With RPBE on r2SCAN geometries, we obtain for osmium diffusion via vacancies in WSi2 [I4/mmm, #139] (replacing tungsten, with a tungsten-site vacancy as its partner) (remark: not checked against measurements; may not be converged with the cell's size) a solute–vacancy binding energy (positive = attractive) of 0.26 eV.
With RPBE on r2SCAN geometries, we obtain for ruthenium diffusion via vacancies in Pd2Si [P-62m, #189] (replacing palladium, with a palladium-site vacancy as its partner) (remark: not checked against measurements) a solute–vacancy binding energy (positive = attractive) of 0.10 eV.
With RPBE on r2SCAN geometries, we obtain for vanadium diffusion via vacancies in TiAl3 [I4/mmm, #139] (begun from V on an Al site and an Al vacancy, lowest pair configuration with V relocated to an Ti site) (remark: not checked against measurements; a lower, disordered structure isn't counted; the host rearranges differently round the pair and the lone vacancy) a solute–vacancy binding energy (positive = attractive) of 0.24 eV.
With optB86b-vdW on r2SCAN geometries, we obtain for antimony diffusion via vacancies in RuAl [Pm-3m, #221] (begun from Sb on an Ru site and an Ru vacancy, lowest pair configuration with Sb relocated to an Al site) (remark: not checked against measurements; may not be converged with the cell's size; the host rearranges differently round the pair and the lone vacancy) a solute–vacancy binding energy (positive = attractive) of 0.54 eV.
With RPBE on r2SCAN geometries, we obtain for manganese diffusion via vacancies in Mo2C [Pbcn, #60] (on the Mo site, paired with a V_Mo, axes a < c < b) (remark: not checked against measurements) a solute–vacancy binding energy (positive = attractive) of 0.18 eV.
With optB86b-vdW on r2SCAN geometries, we obtain for germanium diffusion via vacancies in IrSi [Pnma, #62] (Si sublattice, paired with V_Si, lattice parameters b < a < c) (remark: not checked against measurements) a solute–vacancy binding energy (positive = attractive) of 0.11 eV.
Calculations on cadmium diffusion via vacancies in Ti2AlN [P6_3/mmc, #194] (replacing aluminum, with an aluminum-site vacancy as its partner) with optB86b-vdW on r2SCAN geometries (remark: not checked against measurements) yield a solute–vacancy binding energy (positive = attractive) of 0.04 eV.
With optB86b-vdW on r2SCAN geometries, we obtain for palladium diffusion via vacancies in TaSi2 [P6_222, #180] (replacing silicon, with a silicon-site vacancy as its partner) (remark: not checked against measurements) a solute–vacancy binding energy (positive = attractive) of -0.07 eV.
With RPBE on r2SCAN geometries, we obtain for titanium diffusion via vacancies in RuSi [Pm-3m, #221] (replacing ruthenium, with a ruthenium-site vacancy as its partner) (remark: not checked against measurements) a solute–vacancy binding energy (positive = attractive) of 0.14 eV.
Calculations on yttrium diffusion via vacancies in ZrN [Fm-3m, #225] (replacing zirconium, with a zirconium-site vacancy as its partner) with DFT (r2SCAN) (remark: not checked against measurements) yield a solute–vacancy binding energy (positive = attractive) of 0.03 eV.
Calculations on molybdenum diffusion via vacancies in ZrC [Fm-3m, #225] (replacing zirconium, with a zirconium-site vacancy as its partner) with optB86b-vdW on r2SCAN geometries (remark: not checked against measurements) yield a solute–vacancy binding energy (positive = attractive) of 0.79 eV.
Calculations on iridium diffusion via vacancies in Ru2Al3 [I4/mmm, #139] (replacing aluminum, with an aluminum-site vacancy as its partner) with optB86b-vdW on r2SCAN geometries (remark: not checked against measurements; the host rearranges differently round the pair and the lone vacancy; in the lowest pair an atom of Ru has filled the Al vacancy and left its own site empty) yield a solute–vacancy binding energy (positive = attractive) of 0.75 eV.
With DFT (r2SCAN), we obtain for zinc diffusion via vacancies in VN [P-6m2, #187] (replacing nitrogen, with a nitrogen-site vacancy as its partner) (remark: not checked against measurements; a structure wasn't relaxed in its final electronic state) a solute–vacancy binding energy (positive = attractive) of 0.28 eV.
With optB86b-vdW on r2SCAN geometries, we obtain for calcium diffusion via vacancies in V2N [P-31m, #162] (occupying the V lattice site, associated with a missing V atom) (remark: not checked against measurements) a solute–vacancy binding energy (positive = attractive) of 1.35 eV.
With RPBE on r2SCAN geometries, we obtain for Sn migration by the vacancy mechanism in RuTi [Pm-3m] (on Ti's site, paired with a vacancy of Ti) (remark: not checked against measurements) a solute–vacancy binding energy (positive = attractive) of 0.09 eV.
Calculations on antimony diffusion via vacancies in AuAl2 [Fm-3m, #225] (replacing aluminum, with an aluminum-site vacancy as its partner) with RPBE on r2SCAN geometries (remark: not checked against measurements) yield a solute–vacancy binding energy (positive = attractive) of 0.55 eV.